DFT results

We ran r2SCAN on a near-interfacial (V_O + NH) defect in a-SiO2/a-InGaZnO4 heterostructure model 2 (d_int = 6.6 Å (in a-InGaZnO4, from interface #1)) (remark: one site in one model; the passivant doesn't stay bonded at the defect; its depth differs with its charge; not checked against measurements) and found that its binding energy (positive if bound) relative to a free NH radical (charge +1 before and after) is 4.74 eV.